Calculated properties

At the r2SCAN+rVV10 level, Mo(CO)6 adsorbed on a full inhibitor layer of isopropanol (bound by iPrOH → C3H7O* + ½ H2; 3.9 per nm²), less one molecule per cell, on bare molybdenum(110) (1.54 nm² supercell) shows a shortest distance from the molecule's O to the surface's Mo of 2.32 Å, a height of the precursor's Mo above the undisturbed layer's top heavy atom of 2.0 Å and a net Bader charge of the adsorbed molecule of -0.28 e.